Calculations on Au2IrMg5 (space group Pbam, No. 55) with r²SCAN yield a principal EFG component Vzz at the Ir site of -5.42 ×10²¹ V/m², an Ir quadrupolar asymmetry parameter ηQ of 0.54, a magnitude of the Ir quadrupole coupling constant of 107 MHz, a highest nuclear quadrupole resonance frequency of iridium of 56.1 MHz, a principal EFG component Vzz at the Au site of 20.3 ×10²¹ V/m² and an Au quadrupolar asymmetry parameter ηQ of 0.11. With r²SCAN, we obtain for NbBa2O4 (space group P21/c, No. 14) a NN Nb–O separation of 1.86 Å and a NN Ba–O separation of 2.61 Å. Calculations on Ca5P3 (space group I4/mcm, No. 140) with r2SCAN+rVV10 yield an effective mass of electrons in the (001) plane of 0.64 mₑ and an electron effective mass along the c axis of 1.4 mₑ. Calculations on AlFe8Hf3 (space group R3m, No. 160) with r2SCAN + SOC yield a μ_orb of Al (spins ∥ c) of -0.004 Bohr magnetons and an Al orbital magnetic moment (spin quantization axis along a) of -0.003 Bohr magnetons.